DFT results

Cd<sub>5</sub>MgSeTe<sub>5</sub> (No. 6), S dopant on a Te site (site 1 of 5), substitution level 1/10 | DFT-HSE06 | theoretical widest DOS gap near the Fermi level E<sub>F</sub> 1.499 eV | theoretical energy gap between occupied and unoccupied states 1.499 eV
AlGa<sub>3</sub>B<sub>4</sub>N<sub>8</sub> (No. 156) | DFT-r2SCAN | E<sub>form</sub> -0.69 eV atom⁻¹
CoFe<sub>6</sub>Ge (No. 123), Ga dopant on a Co site, substitution level 1/4 | DFT-PBEsol | substitutional energy -0.57 eV
Ni<sub>2</sub>SrSi (No. 59), neutral vacancy on the Ni sublattice, 32-site supercell | DFT-r2SCAN | average displacement of first-nearest-neighbor atoms away from the defect site -0.009 Å | maximum host-atom displacement Δr<sub>max</sub> 0.146 Å
BiPt<sub>2</sub>Sb (No. 187), neutral vacancy on the Bi sublattice, 32 atoms per supercell, pure elements as reference | r2SCAN+SOC (remark: doubtful: it includes the strain energy of another functional's geometry) | formation energy E<sub>f</sub> 1.72 eV
Cu<sub>4</sub>Y<sub>4</sub>O<sub>4</sub>Se<sub>3</sub>S (No. 107) | DFT-PBEsol | v<sub>L</sub> (polycrystal) 4.885 km/s | transverse acoustic velocity v<sub>T</sub> in polycrystalline form 2.581 km/s | Debye characteristic temperature from elastic data 344.1 K
PdLaSi (No. 198), Sr dopant on a La site, substitution level 1/8 | DFT-HSE06 | substitutional energy 0.87 eV
Ag<sub>2</sub>Pd<sub>5</sub>Zr (No. 139) | DFT-HSE06 (remark: doubtful: it includes the strain energy of another functional's geometry) | E<sub>form</sub> -0.59 eV atom⁻¹
Co<sub>6</sub>Hf<sub>2</sub>B(1 1 1) (No. 225), 8.6 Å thick layer | DFT-PBEsol | surface energy σ 2.83 J/m2
AuCu3-type Ir<sub>3</sub>U(1 1 1), 4.6 Å thick layer | DFT-r2SCAN | vacuum work function 3.95 eV
Al<sub>5</sub>PtRh<sub>4</sub>(1 1 0) (No. 123), 6.2 Å thick layer | WC | average DOS within approximately ±0.2 eV of the Fermi level 0.475 states/eV per atom
PdYBC(1 0 0) (No. 129), 9.3 Å thick layer | PET-MAD-S 1.6 (machine-learned potential) | surface energy σ 1.85 J/m2
Ni<sub>2</sub>PtCo<sub>3</sub>Fe<sub>2</sub> (No. 65) | EV93 | average DOS within approximately ±0.4 eV of the Fermi level 0.808 states/eV per atom | spin polarization P close to the Fermi level -59.54 % | maximum local spin moment 2.866 μ_B
BiSnAuNi (No. 156) | MACE-MPA-0 (machine-learned potential) | atomic volume 21.8 A^3/atom
Pt<sub>4</sub>Ti<sub>4</sub>Ge<sub>3</sub>Si (No. 160), neutral vacancy on the Ge sublattice (site 3 of 3), 36 atoms per supercell, pure elements as reference | DFT-PBEsol (remark: doubtful) | formation energy E<sub>f</sub> 4.30 eV
AgAu<sub>4</sub>Mn(1 0 1) (No. 123), 9.4 Å thick layer | r2SCAN+rVV10 (remark: not the ground state) | net magnetic moment μ 0.75 μB/atom
Cd6ZnSe3Te4 (Cm), Sb substituting for Te (site 3 of 4), 25% Sb | AM05 | theoretical energy gap between occupied and unoccupied states 0.000 eV
FeCo5 (Cmmm), (010) surface, 5.3 Å film | PBEsol+DMFT | largest paramagnetic-state d-shell local moment at long times 2.205 μ_B | largest instantaneous d-shell moment m<sub>inst</sub> 2.566 μ_B
GaPtGe(1 1 0) (No. 216), 10.5 Å thick layer | HSE12s+SOC | theoretical electronic band gap 0.00 eV
CoScP(0 1 0) (No. 62), 3.7 Å thick layer | r2SCAN+rVV10 | CBM depth below vacuum 3.33 eV
Mg2HgZnS4 (R3m) | DFT-PBEsol | elastic constant C<sub>13</sub> 43.76 GPa | elastic constant C<sub>33</sub> 107.1 GPa | elastic constant C<sub>44</sub> 16.34 GPa | VRH Poisson's ratio 0.358
PtRu<sub>2</sub>Sc<sub>3</sub> (No. 164), neutral vacancy on the Pt sublattice, 36-site supercell | DFT-r2SCAN | average displacement of first-nearest-neighbor atoms away from the defect site -0.054 Å | maximum host-atom displacement Δr<sub>max</sub> 0.076 Å
Ga<sub>3</sub>InTeSe<sub>2</sub>S (No. 6) | HSE06+D3(BJ) | CBM effective mass 0.19 m0
MnSr<sub>2</sub>O<sub>3</sub>F(1 0 0) (No. 129), 5.7 Å thick layer | optB88-vdW (remark: not the ground state) | vacuum work function 2.32 eV